Computed values

formula & symmetry & system & theory & remark & net moment [μB/atom] \\
\hline
Mn2NiO8 & #147 & 2D form, 1 layer & HISS & - & 0.18 \\
AlCrHfRu & #216 & (110)-oriented surface, 6.6 Å film & mBEEF & - & 0.82 \\
Fe2Yb & #194 & (10-10)-oriented surface, 4.3 Å film & optPBE-vdW & 4f moments left out & 1.57 \\
Mn3Pt & #221 & - & r²SCAN & - & 2.36 \\
MnRh2Sc & #225 & - & HSE & - & 1.19 \\
Se4SnV & #12 & 2D form, 2 layers & EV93 & - & 0.18 \\
potassium chromite & #194 & (11-20)-oriented surface, 7.6 Å film & HSEsol & not the ground state & 0.75 \\
F6InNi & #148 & - & HSE & - & 0.12 \\
Ni5Pt6Si & #65 & - & GGA-PBEsol & - & 0.32 \\
AsMnSe & - & film with its surfaces parallel to the (001) planes, about 8 Å thick (on the ordered crystal's own axes), with Bi for the outermost As & GGA-PBEsol & - & 0.65 \\
FeSeO4 & Pmn21 & - & r2SCAN+rVV10 & not the ground state & 0.67 \\
Br2Cl2MnNa2 & #25 & - & r2SCANh & - & 0.71 \\
BaMn3As3 & P63/m & (10-10) surface, 15.0 Å film & r²SCAN & - & 1.69 \\
Au3V2 & #129 & (110)-oriented surface, 9.3 Å film & GGA-PBEsol & not the ground state; doubtful: the cells may be in different spin or electronic states, so their differences needn't come from the stated change & 0.40 \\
H6MnNaRb2 & #164 & (11-20)-oriented surface, 11.9 Å film & rev-vdW-DF2 & - & 0.20 \\
CoC4N2H4Cl2 & #65 & 2D form, 2 layers & HSE & - & 0.23 \\
copper(III) fluoride & #12 & 2D form, 2 layers & rVV10 & - & 0.50 \\
F6FrRh & #148 & (11-20)-oriented surface, 4.0 Å film & GGA-PBEsol & - & 0.25 \\
Al3Ba2Cu6Eu & #12 & - & HSE & - & 0.64 \\
AlIrMn2 & #216 & (110)-oriented surface, 4.1 Å film & r²SCAN & - & 2.19 \\
Fe3NiPt2 & #12 & (100)-oriented surface, 12.8 Å film & GAM & - & 1.75 \\
Cu2In3Ti3 & #189 & - & HSE & - & 0.12 \\
Co2La & #191 & (11-20)-oriented surface, 5.8 Å film & HSE & doubtful: the cells may be in different spin or electronic states, so their differences needn't come from the stated change & 0.96 \\
Cl6MoNa2 & #162 & - & GGA-PBEsol & - & 0.22 \\
MnRhTe & - & film with its surfaces parallel to the (110) planes, about 11 Å thick (on the ordered crystal's own axes), with Cd for the outermost Mn & r²SCAN & - & 0.79 \\
K2O4OsRb & #119 & (100)-oriented surface, 12.7 Å film & WC & - & 0.12 \\
Co4RuZr5 & #123 & (110)-oriented surface, 9.0 Å film & HSE & - & 0.32 \\
RbMgCrBr6 & - & (11-20) film, about 10 Å thick, with Cl for the outermost Br & GGA-PBEsol & - & 0.33 \\
ferberite (iron tungstate) & - & - & BEEF-vdW & - & 0.67 \\
CoMn2V & #225 & (110)-oriented surface, 4.0 Å film & GGA-PBEsol & doubtful & 1.17 \\
monoclinic wolframite-type copper tungstate & #13 & (010)-oriented surface, 16.6 Å film & r²SCAN & not the ground state; doubtful: two programs disagree under PBEsol & 0.17 \\
BCo6Hf2 & - & film with its surfaces parallel to the (111) planes, about 9 Å thick (on the ordered crystal's own axes), with Ni for the outermost Co & HSE & - & 0.23 \\